Simulation summary

compound, case, method, remark, effective coordination number of Sr, largest displacement of Sr from its ideal site [Å], largest displacement of O from its ideal site [Å]
Sr-substituted rocksalt CaO (4 Sr_Ca per 16-f.u. cell), "one quasi-random cell, stress-free, space group Fmm2", r2SCAN+rVV10, not checked against measurements, 6, 0.04, 0.11